Compound; Symmetry; System; Functional; Remark; Result
Rh3CoRu4; P2/m; -; DFT-r2SCAN; -; net magnetization 0.29 μB/atom
ZrIrAs; P31m; Ge substituting for As (next to 3 Ir and 6 Zr), 1 in 9; DFT-r2SCAN; -; "a-axis lattice constant 6.577 angstrom; cell length c 4.016 angstrom; mean dopant-site bond length (CN = 9) 2.712 angstrom; atomic volume change ΔΩ/Ω0 0.016 %"
(010)-oriented BaZnO2 surface; Pna2_1; 3.7 Å film; DFT-HSE06; -; electron affinity 1.04 eV
AsSe2; C2; 2D form, 2 layers; DFT-r2SCAN; doubtful; ionization potential 5.37 eV